First-principles data

We ran DFT (r2SCAN) on Hg<sub>2</sub>Zn<sub>2</sub>SSe<sub>3</sub> (Pm, monoclinic) and found that its computed minimum direct energy gap is 0.409 eV.
When Cs<sub>5</sub>SeCl<sub>3</sub> (P-62m, hexagonal) is calculated with PBE+D3(BJ), the computed minimum direct energy gap is 0.955 eV.
We ran hybrid DFT (HSE06) on CaSc2SnO6 (R-3) and found that its computed minimum direct energy gap is 5.652 eV.
When LaYSc<sub>2</sub>O<sub>6</sub> (P-3m1, trigonal) (+1% biaxial strain in the (10-10) plane) is calculated with DFT (PBE), the computed minimum direct energy gap is 3.202 eV.